DFT-r2SCAN predicts that TaW6Cu (#123) has a density of electronic states g(E) within roughly 0.2 eV on either side of the Fermi level of 0.541 states/eV per atom.